DFT results

- Hf₂Zr₃O₁₀ (R3̄m): SevenNet-l3i5 (machine-learned potential) enthalpy of formation -3.35 eV atom⁻¹
- CdZn₅S₃Se₃ (Cm): GLLB-SC theoretical minimum direct band gap 2.320 eV